First-principles data

| compound | case | theory | remark | result |
|---|---|---|---|---|
| bare (110) face of molybdenum | reaction HfCl4 → HfCl3* + Cl* at a full inhibitor layer of aniline (bound by aniline → C6H6N* + ½ H2; 2.6 per nm²), 1.54 nm² supercell | r2SCAN+rVV10 | an unconfirmed saddle; the inhibitors move aside, over an unknown barrier | Bader charge on the reacting Mo atom in the transition state 0.39 e; Bader charge on the reacting Hf atom in the transition state 2.31 e; Bader charge on the reacting Cl atom in the transition state -0.68 e |
| a-SiO₂ (4.1 OH/nm²) | reaction O-H* + MoF6 → O-MoF5* + HF at a full inhibitor layer of ethanol (bound by EtOH + OH* → C2H5O* + H2O; 3.4 per nm²), less one molecule per cell,, 1.45 nm² supercell | r2SCAN+rVV10 | one patch of a glass that a learned potential made; the slab has a lower form | Bader charge on the reacting Mo atom in the transition state 3.19 e; Bader charge on the reacting F atom in the transition state -0.68 e |